Computed values

r2SCAN+rVV10 run on RbGeBr3 (R3m) finished: electron band mass = 0.29 m₀
r2SCAN+rVV10 run on Sr2MgO2Cl2 (I4/mmm, no. 139) finished: electron band mass = 0.51 m₀
r2SCAN run on Tl2TeCl6 (Fm-3m, no. 225) finished: electron band mass = 0.59 m₀
r2SCAN run on CrSI (P42/mmc) finished: electron band mass = 0.30 m₀
r2SCAN run on LaCd2SbO6 (R3, no. 146) finished: electron band mass = 0.30 m₀
r2SCAN run on LiGaO2 (I-42d, no. 122) finished: electron band mass = 0.42 m₀
r2SCAN+rVV10 run on HgReO4 (P-1) finished: electron band mass = 1.61 m₀
r2SCAN+rVV10 run on Hg2InSe3I (C2/m, no. 12) finished: electron band mass = 0.13 m₀
r2SCAN run on TaSbO4 (C2/c, no. 15) finished: electron band mass = 0.57 m₀
r2SCAN+rVV10 run on AlS (P-3m1) finished: electron band mass = 0.56 m₀
r2SCAN run on CsLuZnSe3 (Cmcm) finished: electron band mass = 0.55 m₀
r2SCAN+rVV10 run on Ge3As2S3 (Pmn21, no. 31) finished: electron band mass = 0.32 m₀
r2SCAN+U run on ilmenite-type MnSnO3 finished: electron band mass = 0.30 m₀
r2SCAN+rVV10 run on BiScBr6 (R-3, no. 148) finished: electron band mass = 0.75 m₀
r2SCAN+rVV10 run on RbFeS2 (C2/c, no. 15) finished: electron band mass = 4.72 m₀
r2SCAN+D4 run on beta-PtI2 finished: electron band mass = 0.81 m₀